| Crystal | Symmetry | Theory | Excess enthalpy over a mechanical mixture of R-3 ZnTiO$_{3}$ and R-3 MgTiO$_{3}$ [meV per atom] |
|---|---|---|---|
| ordered Mg$_{0.5}$Zn$_{0.5}$TiO$_{3}$ | R3, rhombohedral | SevenNet-0 (machine-learned potential) | -2.326 |